Formula, Case, Theory, Remark, "Shift of the highest occupied level from its position in the polar Pca2_1 phase, using anion alignment [eV]", ΔE_CBM vs polar Pca21 phase (anion alignment) [eV]
antipolar orthorhombic (Pbca) ZrO2 with Ni on 3.12% of the cation sites and compensating vacancies on 1.56% of the O sites, "stress-free, one quasi-random Zr31NiO63 cell", HSE06 on r2SCAN+rVV10 geometries, not checked against measurements, -0.18, -0.05
t-phase ZrO2 (space group P42/nmc) with 6.25 cation% Lu and 6.25 cation% Nb, "stress-free, one quasi-random Zr28Lu2Nb2O64 cell", HSE06 on r2SCAN+rVV10 geometries, not checked against measurements, -0.12, 0.00
"monoclinic (P21/c) Hf0.5Zr0.5O2 with Gd on 6.25% of the cation sites, Ge on 3.12% of the cation sites and compensating vacancies on 1.56% of the O sites", "stress-free, one quasi-random Zr15Hf14Gd2GeO63 cell", HSE06 on r2SCAN+rVV10 geometries, not checked against measurements; 4f levels left out, 0.00, 0.10
"tetragonal (P42/nmc) ZrO2 with Gd on 6.25% of the cation sites, Sc on 6.25% of the cation sites and compensating vacancies on 3.12% of the O sites", "stress-free, one quasi-random Zr28Gd2Sc2O62 cell", HSE06 on r2SCAN+rVV10 geometries, not checked against measurements; a more distorted form of the stress-free polar phase is lower; 4f levels left out, -0.16, 0.36
"orthorhombic antipolar Hf0.75Zr0.25O2 (space group No. 61, Pbca) containing uncompensated oxygen vacancies on 4.69% of the O sublattice", "stress-free, one quasi-random Hf24Zr8O61 cell", HSE06 on r2SCAN+rVV10 geometries, not checked against measurements, -0.01, 0.10
C-doped orthorhombic Pbcn HfO2 with 3.12% of cation sites doped, "stress-free, one quasi-random Hf31CO64 cell", HSE06 on r2SCAN+rVV10 geometries, not checked against measurements, -0.21, 0.26
"ZrO2 in the tetragonal P42/nmc structure with La replacing 6.25% of the cations, charge-balanced by vacancies on 1.56% of the O sites", "stress-free, one quasi-random Zr30La2O63 cell", HSE06 on r2SCAN+rVV10 geometries, not checked against measurements, -0.05, 0.55
"HfO2 in the tetragonal P42/nmc structure with Bi replacing 12.5% of the cations, charge-balanced by vacancies on 3.12% of the O sites", "stress-free, one quasi-random Hf28Bi4O62 cell", HSE06 on r2SCAN+rVV10 geometries, "not checked against measurements; the tetragonal cell is distorted, and is tetragonal only on average", -0.35, 0.47
tetragonal (P42/nmc) ZrO2 with Dy on 18.8% of the cation sites and compensating vacancies on 4.69% of the O sites, "stress-free, one quasi-random Zr26Dy6O61 cell", HSE06 on r2SCAN+rVV10 geometries, not checked against measurements; the polar phase is strongly distorted; a more distorted form of the stress-free polar phase is lower; nearer to cubic than to tetragonal; 4f levels left out, 0.04, 0.43
"Si-doped m-HfO2 (space group P21/c), 3.12 cat.% Si, with uncompensated O vacancies at 1.56% of O sites", "stress-free, one quasi-random Hf31SiO63 cell", HSE06 on r2SCAN+rVV10 geometries, not checked against measurements, -1.24, -0.57
"ZrO2 in the tetragonal P42/nmc structure with Cd replacing 6.25% of the cations, charge-balanced by vacancies on 3.12% of the O sites", "stress-free, one quasi-random Zr30Cd2O62 cell", HSE06 on r2SCAN+rVV10 geometries, not checked against measurements, -0.04, 0.40
t-HfO2 (space group P42/nmc) co-doped with 12.5% Gd and 6.25% Ti on cation sites plus 3.12% compensating V_O per O site, "stress-free, one quasi-random Hf26Gd4Ti2O62 cell", HSE06 on r2SCAN+rVV10 geometries, "not checked against measurements; the polar phase is strongly distorted; the tetragonal cell is distorted, and is tetragonal only on average; nearer to cubic than to tetragonal; 4f levels left out", -0.07, 0.05
"Hf0.25Zr0.75O2 in the monoclinic P21/c structure with 6.25% O-site vacancies, uncompensated", "stress-free, one quasi-random Zr24Hf8O60 cell", HSE06 on r2SCAN+rVV10 geometries, not checked against measurements, 0.04, -0.17
"(Ga, Ta) co-doped monoclinic HfO2 (P21/c) with 12.5% Ga and 12.5% Ta on the cation sites", "stress-free, one quasi-random Hf24Ga4Ta4O64 cell", HSE06 on r2SCAN+rVV10 geometries, not checked against measurements, 0.01, -0.26
tetragonal (P42/nmc) Hf0.5Zr0.5O2 with Si on 6.25% of the cation sites, "stress-free, one quasi-random Hf15Zr15Si2O64 cell", HSE06 on r2SCAN+rVV10 geometries, "not checked against measurements; the tetragonal cell is distorted, and is tetragonal only on average", -0.09, 0.10
t-ZrO2 (space group P42/nmc) co-doped with 6.25% Gd and 3.12% Ce on cation sites plus 1.56% compensating V_O per O site, "stress-free, one quasi-random Zr29Gd2CeO63 cell", HSE06 on r2SCAN+rVV10 geometries, not checked against measurements; 4f levels left out, -0.14, 0.31
"non-polar orthorhombic (Pbcn) HfO2 with Gd on 6.25% of the cation sites, Ce on 3.12% of the cation sites and compensating vacancies on 1.56% of the O sites", "stress-free, one quasi-random Hf29Gd2CeO63 cell", HSE06 on r2SCAN+rVV10 geometries, not checked against measurements; 4f levels left out, -0.27, 0.18
antipolar Pbca polymorph of ZrO2 co-substituted with gadolinium (6.25% of metal sites) and titanium (3.12% of metal sites) and compensated by oxygen vacancies (1.56% of oxygen sites), "stress-free, one quasi-random Zr29Gd2TiO63 cell", HSE06 on r2SCAN+rVV10 geometries, not checked against measurements; 4f levels left out, -0.16, 0.33
t-phase HfO2 (space group P42/nmc) with 6.25 cation% Lu and 6.25 cation% Ta, "stress-free, one quasi-random Hf28Lu2Ta2O64 cell", HSE06 on r2SCAN+rVV10 geometries, "not checked against measurements; the tetragonal cell is distorted, and is tetragonal only on average", -0.12, 0.03
"antipolar orthorhombic (Pbca) HfO2 with Zr on 25% of the cation sites, with the dopants filling adjacent cation planes in turn, normal to the polar phase's a axis", "stress-free, Hf24Zr8O64 cell", HSE06 on r2SCAN+rVV10 geometries, not checked against measurements, -0.12, -0.17
Er-doped antipolar orthorhombic Pbca HfO2 with 18.8% Er on the cation sites and 4.69% charge-compensating O vacancies on the O sites, "stress-free, one quasi-random Hf26Er6O61 cell", HSE06 on r2SCAN+rVV10 geometries, not checked against measurements; the polar phase is strongly distorted; a more distorted form of the stress-free antipolar phase is lower; 4f levels left out, -0.14, -0.13
"HfO2 in the monoclinic P21/c structure with 3.12% O-site vacancies, uncompensated", "stress-free, Hf32O62 cell", HSE06 on r2SCAN+rVV10 geometries, not checked against measurements, 0.36, 0.15
non-polar orthorhombic (Pbcn) HfO2 with Ba on 9.38% of the cation sites and compensating vacancies on 4.69% of the O sites, "stress-free, one quasi-random Hf29Ba3O61 cell", HSE06 on r2SCAN+rVV10 geometries, not checked against measurements; a more distorted form of the stress-free polar phase is lower, -0.12, 0.27
tetragonal (P42/nmc) ZrO2 with V on 12.5% of the cation sites and compensating vacancies on 3.12% of the cation sites, "stress-free, one quasi-random Zr27V4O64 cell", HSE06 on r2SCAN+rVV10 geometries, "not checked against measurements; the tetragonal cell is distorted, and is tetragonal only on average", 0.08, 0.06
"HfO2 in the tetragonal P42/nmc structure with Co replacing 3.12% of the cations, charge-balanced by vacancies on 1.56% of the O sites", "stress-free, one quasi-random Hf31CoO63 cell", HSE06 on r2SCAN+rVV10 geometries, not checked against measurements, 0.00, 0.43
"antipolar orthorhombic (Pbca) HfO2 with Zr on 50% of the cation sites, with the dopants filling adjacent cation planes in turn, normal to the polar phase's b axis", "stress-free, Hf16Zr16O64 cell", HSE06 on r2SCAN+rVV10 geometries, not checked against measurements, -0.13, -0.22
antipolar orthorhombic (Pbca) ZrO2 with Sr on 9.38% of the cation sites and compensating vacancies on 4.69% of the O sites, "stress-free, one quasi-random Zr29Sr3O61 cell", HSE06 on r2SCAN+rVV10 geometries, not checked against measurements, -0.15, 0.02
tetragonal (P42/nmc) ZrO2 with Sb on 6.25% of the cation sites and compensating vacancies on 1.56% of the O sites, "stress-free, one quasi-random Zr30Sb2O63 cell", HSE06 on r2SCAN+rVV10 geometries, not checked against measurements, -0.29, 0.52
nonpolar orthorhombic Pbcn polymorph of HfO2 at cation fractions of 6.25% La and 6.25% Ta, "stress-free, one quasi-random Hf28La2Ta2O64 cell", HSE06 on r2SCAN+rVV10 geometries, not checked against measurements, -0.28, 0.20
"(Ga, Nb) co-doped monoclinic HfO2 (P21/c) with 12.5% Ga and 12.5% Nb on the cation sites", "stress-free, one quasi-random Hf24Ga4Nb4O64 cell", HSE06 on r2SCAN+rVV10 geometries, not checked against measurements, 0.01, -0.11
non-polar orthorhombic (Pbcn) HfO2 with La on 6.25% of the cation sites and Mo on 3.12% of the cation sites, "stress-free, one quasi-random Hf29La2MoO64 cell", HSE06 on r2SCAN+rVV10 geometries, not checked against measurements, -0.25, 0.24
monoclinic (P21/c) ZrO2 with Sn on 6.25% of the cation sites, "stress-free, one quasi-random Zr30Sn2O64 cell", HSE06 on r2SCAN+rVV10 geometries, not checked against measurements, 0.01, -0.23